Q: What does TASK on r2SCAN geometries give for heavily nitrogen-doped GaAs (F-43m, 1.4×10²¹ dopant atoms/cm³ on 6.25% of the arsenic sites) (periodic neutral impurities, r2SCAN lattice of the undoped host, spin-orbit coupling neglected) (remark: the same calculation in HSE06 missed its lab check)?
A: The computed change in E$_{g}$ with doping (host-like valence edge to host-like conduction edge) is -0.745 eV.

Task: estimate the rev-vdW-DF2 result for the band of the skeletal bend at C bonded to two C and N (mixed with the skeletal bend at CH bonded to two C and Ru; the 3rd highest in wavenumber of 3 such; one mode per cell) at the reacting site after the step aniline → NHPh* + H* (aniline dissociates at a bond to H) on bare Ru(0001) (1.0 nm² cell) (remark: not checked against measurements; the product may have lower forms).
Answer: IR intensity per cell with the field normal to the surface 0.2 km/mol

Task: estimate the rev-vdW-DF2 on r2SCAN+rVV10 geometries result for the reaction Si-Si + H2O → Si-OH + H-Si of one molecule with one Si-Si bond in hydrogenated amorphous silicon carbide (SiC:H) with 42% H (modelled as Si40C44H60) (at one 2.4 Å bond picked for a low transition state, with the attacked Si bonded to 3 C and 1 Si, and the leaving Si to 3 C and 1 Si at angles of 96°, 101° and 118° to the bond) (remark: the same calculation in r2SCAN+rVV10 missed its lab check on reaction energies; the glass is a bond-switching model).
Answer: energy change on reaction, starting from the free gas and the gas-free glass (negative when favoured) -0.09 eV

Q: What does DFT-r2SCAN give for the nearest metal to an H on metal at interstitial H (charge -1) in amorphous In-Ga-Zn oxide (In:Ga:Zn = 2:2:1) (remark: such values missed their lab check, which had only other elements; a learned potential made the glass; some sites aren't minima in HSE06; some sites include a lasting rearrangement of the glass; most sites probably have a lower form)?
A: The 15-site mean of the magnitude of C_Q = eQV_zz/h for In-115 where the atom in question is In is 232 MHz, the ¹¹⁵In C_Q magnitude (min. of 15 In sites) is 68 MHz, the ¹¹⁵In quadrupole coupling e²qQ/h (C_Q), largest magnitude among 15 sites occupied by In is 544 MHz, the 1σ scatter of absolute ¹¹⁵In C_Q values over 15 sites occupied by In is 132 MHz, the size of the quadrupole coupling C_Q of ¹¹⁵In (mean over the 5 sites where it's bonded to 4 O and 1 H) is 254 MHz and the size of the quadrupole coupling C_Q of ¹¹⁵In (mean over the 8 sites where it's bonded to 5 O and 1 H) is 197 MHz.